First-principles data

W2Cr3Mo intermetallic (Amm2, orthorhombic) by rev-vdW-DF2 (remark: doubtful: it includes the strain energy of another functional's geometry) → E_mix (ref. WCr2 and WMo2, both I4/mmm) 35.94 meV per atom